GaAl2P3 (space group Cc), Co on Ga's site by r²SCAN with HSE06 band edges (remark: further charges may be stable) → (+/-) charge transition level above the VBM 0.57 eV, (+/-) charge transition level below the CBM 1.72 eV
CaZr2TeO8 (space group Cmmm), N on O's site, site 4j at 0 0.28 0.5 by HSE06 → (+/0) charge transition level above the VBM 1.01 eV, (+/0) charge transition level below the CBM 2.93 eV, (0/-) charge transition level above the VBM 2.38 eV, (0/-) charge transition level below the CBM 1.56 eV
cassiterite (tin(IV) oxide), C atom occupying an O lattice site (C_O) by HSE06 → (2+/-) charge transition level above the VBM 2.52 eV, (2+/-) charge transition level below the CBM 0.32 eV
rhombohedral CaSn(BO3)2 (space group R-3), Ca vacancy defect (Vac_Ca) by HSE06 (remark: further charges may be stable) → (3+/-) charge transition level above the VBM 1.19 eV, (3+/-) charge transition level below the CBM 4.69 eV, (-/2-) charge transition level above the VBM 1.37 eV, (-/2-) charge transition level below the CBM 4.51 eV
zircon-type hafnium(IV) silicate, Si on the Hf site (Si_Hf) by PBE0 → (+/0) charge transition level above the VBM 0.99 eV, (0/-) charge transition level above the VBM 5.59 eV, (-/2-) charge transition level above the VBM 5.79 eV
SrCa3Te4 (space group Cmmm), Li on Ca's site, site 4f at 0.25 0.25 0.5 by r²SCAN+rVV10 with HSE06 band edges (remark: further charges may be stable) → (0/-) charge transition level above the VBM 0.07 eV, (0/-) charge transition level below the CBM 2.24 eV
1T-hafnium(IV) sulfide (space group P-3m1), Nb atom occupying a Hf lattice site (Nb_Hf) by r²SCAN+rVV10 with HSE06 band edges → (+/0) charge transition level above the VBM 0.97 eV, (+/0) charge transition level below the CBM 0.89 eV, (0/-) charge transition level above the VBM 1.45 eV, (0/-) charge transition level below the CBM 0.41 eV
cubic spinel zinc indate, H at an interstitial site (H_i) by HSE06 → (+/0) charge transition level above the VBM 2.92 eV, (+/0) charge transition level below the CBM 0.03 eV